DFT results

NaBi$_{2}$S$_{3}$F (P2$_{1}$/m); LDA (VWN); calculated band gap: 1.63 eV
MgHg$_{3}$SSe$_{3}$ (P3m1); r2SCAN; volume: 28.1 Å³ per atom
PbMoO$_{4}$ (I4$_{1}$/a), at 16 GPa; LDA; hole mass (harmonic mean over directions): 0.971 m_e
GeSiC (I-4m2), +3% biaxial strain in the (001) plane; r2SCAN (remark: doubtful: the gap is so narrow that the bands may be crossed or inverted); calculated smallest direct gap: 0.202 eV
ZrNbP$_{2}$ (P$\bar{6}$m2), at 5 GPa; LDA; density of states within about 0.2 eV of the Fermi level: 0.607 states/eV per atom; mean Fermi velocity: 3.695 10⁵ m/s
UAsSe (P4/nmm); AM05; energy of formation: -0.87 eV per atom
Ni$_{2}$AuAgIn$_{2}$ (Amm2); r2SCAN; volume: 18.2 Å³ per atom
Sn3SeTe2 (P-3m1); vdW-DF-C09; energy of formation: -0.40 eV per atom